With HSE06 on r2SCAN geometries, we obtain for an O atom (bonded to 1 In, 1 Ga and 1 Zn; 3.66 Å from the defect) at an O vacancy (charge 0; the missing O was bonded to 2 In, 1 Ga and 1 Zn; nearest metals Ga at 1.5 Å, Zn at 1.8 Å, In at 2.0 Å, In at 2.5 Å and Zn at 3.3 Å) in melt-quenched amorphous InGaZnO$_{4}$ (quench rate 3 K/ps) (remark: such values missed their lab check; a learned potential made the glass; the sign means little, as η is near 1) a ¹⁷O quadrupole coupling constant (C_Q) of -3.37 MHz. Calculations on CO on the Si-terminated (10-12) surface of NbSi$_{2}$ with detailed balance with unit sticking on RPBE//rev-vdW-DF2 (remark: the same calculation in rev-vdW-DF2 missed its lab check on binding energies) yield a log10 of the desorption rate constant in s⁻¹ at 200 °C of 5.4, a log10 of the desorption rate constant in s⁻¹ at 300 °C of 7.2 and a log10 of the desorption rate constant in s⁻¹ at 400 °C of 8.4. Calculations on an isolated pair of neutral P and Cs atoms (lowest electronic state found, positive if the Cs end is positive) with scalar-relativistic r2SCAN yield an electric dipole moment at an internuclear distance of 0.6 Å of 1.85 D, an electric dipole moment at an internuclear distance of 0.7 Å of 2.31 D, an electric dipole moment at an internuclear distance of 0.8 Å of 3.68 D, an electric dipole moment at an internuclear distance of 0.9 Å of 4.08 D, an electric dipole moment at an internuclear distance of 1 Å of 3.67 D and an electric dipole moment at an internuclear distance of 1.1 Å of 2.11 D. With RPBE, we obtain for one adsorbed P atom on the bare (100) surface of TiN (remark: the same calculation in r2SCAN+rVV10 missed its lab check on barriers; the program warned about an electronic state) a ΔE$_{hop}$, easy direction of 1.194 eV. Calculations on substitutional Cl on the N site in wurtzite AlN (neutral charge state, relaxed off-site Cl configuration) with HSE06 (partly with r2SCAN force constants) + T-matrix (remark: not checked against measurements; the change in the bonds probably reaches beyond the atoms calculated) yield a phonon-scattering resonance frequency f$_{res}$ of 2.9 THz. Calculations on an N atom (in C6H18HfN3; bonded to 2 C and Hf; one of 2 alike) of the adsorbed product of the step Hf(NMe2)4 → Hf(NMe2)3* + NMe2* on Ru(0001) slab with an ordered (2×2) overlayer of O adatoms in threefold hcp positions (¼ monolayer) (surface coverage 0.99 nm⁻²) with r2SCAN ΔSCF on r2SCAN+rVV10 geometries (remark: not checked against measurements; the product may have lower forms) yield an initial-state contribution to the N 1s core-level shift relative to N bonded to 2 C and Hf in gas-phase Hf(NMe2)4, with the work function of the adsorbate-free surface added of 1.60 eV. With HSE, we obtain for polar orthorhombic ZrO$_{2}$ (space group 29) with cation-site Zn at 9.38% and compensating O vacancies on 4.69% of the O sublattice (zero stress, one Zr$_{29}$Zn$_{3}$O$_{61}$ special quasirandom structure (SQS)) (remark: not checked against measurements) a unit-cell edge length a of 5.242 Å, a lattice parameter b of 5.049 Å and a c-axis lattice constant of 5.109 Å. Calculations on splitting of chemisorbed SiF$_{2}$I into adsorbed SiF$_{2}$ and an iodine adatom on Si-terminated WSi$_{2}$(112) with the tetragonal structure with r2SCAN+rVV10//rev-vdW-DF2 (remark: the same calculation in rev-vdW-DF2 missed its lab check; the saddle has no imaginary mode on a rigid slab; the surface itself rearranges) yield an E$_{a}$ from the adsorbed reactant of 0.01 eV. Calculations on the Ge-C pair (Ge$_{Si}$–C$_{Si}$) in α-quartz SiO$_{2}$ (charge -1, spin 1/2, about C1 symmetry, nucleus: O with 1 Si at 1.60 Å and 1 Ge at 1.81 Å, 1.81 Å from the atom with the most spin) with HSE (remark: this charge is never the stable one) yield a ¹⁷O A$_{iso}$ of -58.5 MHz, an axial component of the ¹⁷O hyperfine tensor, (A∥ − A$_{iso}$)/2 of -6.00 MHz, a quadrupolar coupling constant χ of oxygen-17 of -6.13 MHz, a η of 0.27, a spin density integrated over the atom's Voronoi cell of 0.038 electrons and a s-orbital spin population in the atom's PAW sphere of 0.006 electrons. Calculations on gaseous OsBr2 (name: osmium dibromide) with ωB97M-V//ωB97X-D3(BJ) yield a weight of Os-centered 5d orbitals in the relaxed anion's excess-electron orbital of 100 % and a r$_{rms}$ of the extra electron's orbital in the relaxed anion of 1.1 Å. With r²SCAN, we obtain for a C interstitial in monoclinic HfO$_{2}$ (No. 14) (overall spin moment 1 μB when the defect charge is -1, 0 μB when it is -2, metastable arrangement when it is -1) (remark: one charge is never the lowest (negative U); the host also self-traps holes; such values missed their lab check) an emission bandwidth at 0 K for hole capture by a center of charge -2 of 0.50 eV. Calculations on AlN in the flat-layer P6_3/mmc-type hexagonal structure (planarity imposed), with Ca on 25% and Hf on 25% of cation sites (zero stress, one Al$_{24}$Ca$_{12}$Hf$_{12}$N$_{48}$ special quasirandom structure (SQS)) with r2SCAN+rVV10 yield an ECN(Al) of 4.1, an average length of bonds to Al of 1.979 Å, an ECN(Ca) of 4.7, an average length of bonds to Ca of 2.304 Å, an ECN(Hf) of 4.5 and an average length of bonds to Hf of 2.104 Å.